bare Mo(110), reaction C3H9Si* → CH3* + C2H6Si* at a full inhibitor layer of (diethylamino)trimethylsilane (bound by SiMe3(NEt2) → C4H10N* + SiC3H9*; 1.3 per nm²), 1.54 nm² cell
functional: transition-state theory on rev-vdW-DF2//r2SCAN+rVV10
remark: r2SCAN+rVV10 missed its lab check on layers' densities and losses; faster ways of decomposing weren't searched; the product can fall back, so it assumes a further step that takes 1 s; the products may lie far above their lowest places; with estimated vibrations
log10 of the net rate per site in s⁻¹ at 150 °C, ignoring competing reactions: -0.2
log10 of the net rate per site in s⁻¹ at 250 °C, ignoring competing reactions: -0.2
log10 of the net rate per site in s⁻¹ at 350 °C, ignoring competing reactions: -0.2
log10 of the net rate per site in s⁻¹ at 450 °C, ignoring competing reactions: -0.3